First-principles data

* amorphous multicomponent oxide with In, Ga and Zn cations in a mole ratio of 1:3:6, In atom (bonded to 4 O; 3.06 Å from the defect) at an O vacancy holding one H (charge -1; as H on metal; the missing O was bonded to 4 Zn; nearest metals Zn at 1.6 Å, Zn at 1.8 Å, Zn at 1.8 Å, Zn at 2.3 Å and Zn at 3.1 Å): r²SCAN (remark: such values missed their lab check, which had only other elements; a learned potential made the glass; metals trap two of the electrons, and in HSE06 such forms are almost never as stable as charge +1) quadrupole coupling constant C_Q of ¹¹⁵In 165 MHz, quadrupole asymmetry parameter η 0.50